the RPA on a second structure type (on r²SCAN's orbitals) run on NaSrAs in P4/nmm, type: half-Heusler finished: ΔE_RPA (half-Heusler) = 7 meV/atom, unsigned energy difference vs. the MgAgAs-type half-Heusler structure (RPA) = 7 meV/atom